First-principles data

## H-covered Si(110), reaction GeCl2(g) + H* → GeHCl2* (insertion in a surface bond) at a surface Si atom, 1.25 nm² cell
transition-state theory on HSE06-D3(BJ)//r2SCAN+rVV10 results
remark: not checked against measurements
log10 of the surface reaction rate constant in s⁻¹, starting from the adsorbed state, at 800 °C: 6.5
log10 of the surface reaction rate constant in s⁻¹, starting from the adsorbed state, at 1000 °C: 7.4

## amorphous SiO2 with 4.1 OH/nm², reaction O-H* + AlCl3 → O-AlCl2* + HCl (first ligand exchange), slab model with a 1.45 nm² lateral cell
transition-state theory on r2SCAN+rVV10 results
remark: this method missed its lab check on barriers; a lower path may exist; one patch of a glass that a learned potential made; the products lie above the transition state
log10 of the surface reaction rate constant in s⁻¹, starting from the adsorbed state, at 100 °C: 4.4
log10 of the surface reaction rate constant in s⁻¹, starting from the adsorbed state, at 200 °C: 6.0
log10 of the surface reaction rate constant in s⁻¹, starting from the adsorbed state, at 300 °C: 7.0
log10 of the surface reaction rate constant in s⁻¹, starting from the adsorbed state, at 400 °C: 7.7

## otherwise clean 1 ML Ge/Si(001)-(2×1), reaction SiH2CH3* → SiH2* + CH3* (decomposition of an adsorbed fragment; the group's CH3 moves to a surface Ge atom that is two bonds from its site, and its Si atom bonds to a surface Ge atom that is two bonds from its site) at the two atoms of one dimer (Ge-SiH2CH3 and Ge-H), slab model with a 2.36 nm² lateral cell
transition-state theory on HSE06-D3(BJ)//r2SCAN+rVV10 results
remark: r2SCAN+rVV10 missed its lab check on barriers; a state with two lone dangling bonds may have a lower, spin-polarized form; a structure isn't fully relaxed
log10(k/s⁻¹) at 400 °C: -0.8
log10(k/s⁻¹) at 600 °C: 2.1
log10(k/s⁻¹) at 800 °C: 3.9
log10(k/s⁻¹) at 1000 °C: 5.2

## Si(001)-(2×1):H with one C atom in the nearest like top-layer position not directly bonded to the reaction site, which is itself not part of the H coverage, reaction Si2H6(g) → SiH3* + SiH3* (dissociative adsorption) at the two atoms of one dimer (bare Si and bare Si), slab model with a 2.36 nm² lateral cell
transition-state theory on rev-vdW-DF2//r2SCAN+rVV10 results
remark: r2SCAN+rVV10 missed its lab check on barriers
log10 of the surface reaction rate constant in s⁻¹, starting from the adsorbed state, at 800 °C: 10.5
log10 of the surface reaction rate constant in s⁻¹, starting from the adsorbed state, at 1000 °C: 10.8

## hydroxylated wurtzite ZnO(0001), with 5.6 bridging OH per nm², reaction O-H* + GaEt3 → O-GaEt2* + C2H6 (first ligand exchange), 1.08 nm² cell
transition-state theory on RPBE//r2SCAN+rVV10 results
remark: r2SCAN+rVV10 missed its lab check on barriers; the polar slab has an unscreened field
log10 k (s⁻¹) for barrier crossing starting from an intermediate, 100 °C: 0.0
log10 k (s⁻¹) for barrier crossing starting from an intermediate, 200 °C: 2.7
log10 k (s⁻¹) for barrier crossing starting from an intermediate, 300 °C: 4.4
log10 k (s⁻¹) for barrier crossing starting from an intermediate, 400 °C: 5.6